First-principles data

With DFT-r2SCAN, we obtain for ruthenium [P6_3/mmc] (fully relaxed (10-11)[-12-10] shear deformation) (remark: past the first instability in r2SCAN) a length of the most stretched Ru–Ru bond at 14% shear strain of 2.887 Å, a length of the most stretched Ru–Ru bond at 17.5% shear strain of 2.946 Å, a length of the most stretched Ru–Ru bond at 18.8% shear strain of 2.973 Å, a length of the most stretched Ru–Ru bond at 21% shear strain of 3.023 Å and a length of the most stretched Ru–Ru bond at 24.5% shear strain of 3.289 Å.